Calculated properties

MS-PBEl gives the point defect V_In⁰ (site 1 of 4) in ordered In₀.₅Ga₀.₃₇₅Al₀.₁₂₅P in Pm, no. 6 (32-atom cell) (remark: doubtful) a total magnetic moment per cell of 1.012 Bohr magnetons.